HfSiC$_{2}$ in P$\bar{4}$m2, tetragonal
functional: GGA-PBEsol
elastic stiffness c44: 18.14 GPa
Hill-averaged Poisson ratio: 0.400
longitudinal wave speed c$_{L}$ in a polycrystal: 5.535 km/s
v$_{t}$ (polycrystal): 2.262 km/s
Debye temperature from elastic constants: 324.7 K

Li$_{2}$GaAlGe$_{2}$ in R3m, rhombohedral
functional: SevenNet-l3i5+D3(BJ) (machine-learned potential)
elastic stiffness c44: 27.87 GPa
Hill-averaged Poisson ratio: 0.309
longitudinal wave speed c$_{L}$ in a polycrystal: 5.247 km/s
v$_{t}$ (polycrystal): 2.759 km/s
Debye temperature from elastic constants: 353.7 K

copper in Fm$\bar{3}$m, cubic
functional: GGA-PBEsol
elastic stiffness c44: 92.39 GPa
Hill-averaged Poisson ratio: 0.341
longitudinal wave speed c$_{L}$ in a polycrystal: 5.128 km/s
v$_{t}$ (polycrystal): 2.517 km/s
Debye temperature from elastic constants: 374.6 K
experiment: C44 = 75.4 GPa (single crystal, 298 K, adiabatic), Poisson's ratio = 0.35 (annealed), longitudinal speed of sound = 4.76 km/s (fcc), transverse speed of sound = 2325 m/s (298 K, annealed), Debye temperature = 315 K (fcc)

TaV$_{2}$N$_{3}$ in P$\bar{6}$m2, hexagonal
functional: PET-OMat-S (machine-learned potential)
elastic stiffness c44: 201.2 GPa

Ba$_{2}$SnZrO$_{6}$ in P4/mmm, tetragonal
functional: SevenNet-l3i5 (machine-learned potential)
elastic stiffness c44: 84.89 GPa

Al$_{3}$V$_{3}$N$_{8}$ in P$\bar{6}$, hexagonal
functional: MACE-MPA-0 (machine-learned potential)
elastic stiffness c44: 36.23 GPa

HfTaCSi in R3m, rhombohedral
functional: SevenNet-l3i5 (machine-learned potential)
elastic stiffness c44: 99.48 GPa
Hill-averaged Poisson ratio: 0.302
longitudinal wave speed c$_{L}$ in a polycrystal: 4.971 km/s
v$_{t}$ (polycrystal): 2.647 km/s
Debye temperature from elastic constants: 358.6 K

rock-salt titanium nitride in Fm$\bar{3}$m, cubic
functional: r²SCAN
elastic stiffness c44: 177.1 GPa
Hill-averaged Poisson ratio: 0.227
longitudinal wave speed c$_{L}$ in a polycrystal: 10.25 km/s
v$_{t}$ (polycrystal): 6.093 km/s
Debye temperature from elastic constants: 947.1 K
experiment: C44 = 163 GPa (cubic), Poisson's ratio = 0.25, longitudinal speed of sound = 9.4 km/s (Brillouin scattering), transverse speed of sound = 5.72 km/s (Brillouin scattering), Debye temperature = 636 K (B1, calorimetric, computed per mole of metal atoms, not per mole of all atoms, low-temperature specific heat)

ScY$_{2}$AlO$_{6}$ in R3, rhombohedral
functional: SevenNet-l3i5 (machine-learned potential)
elastic stiffness c44: 69.96 GPa
Hill-averaged Poisson ratio: 0.309
longitudinal wave speed c$_{L}$ in a polycrystal: 7.330 km/s
v$_{t}$ (polycrystal): 3.857 km/s
Debye temperature from elastic constants: 553.9 K

Ru in Fm-3m
functional: AM05
elastic stiffness c44: 271.5 GPa
Hill-averaged Poisson ratio: 0.255
longitudinal wave speed c$_{L}$ in a polycrystal: 6.990 km/s
v$_{t}$ (polycrystal): 4.008 km/s
Debye temperature from elastic constants: 559.5 K
experiment: Ru (hcp, P63/mmc): Poisson's ratio = 0.25 (298 K, annealed), longitudinal speed of sound = 6530 m/s, or 6.53 km/s (293 K), transverse speed of sound = 3740 m/s, or 3.74 km/s; Ru (hexagonal, P63/mmc): Debye temperature = 600 K (approximate)

ZrTaW$_{2}$Mo$_{4}$ in R$\bar{3}$m, rhombohedral
functional: EAM (force field)
elastic stiffness c44: 100.7 GPa

NbMoN$_{2}$ in P$\bar{3}$m1, trigonal
functional: MACE-MPA-0 (machine-learned potential)
elastic stiffness c44: 151.2 GPa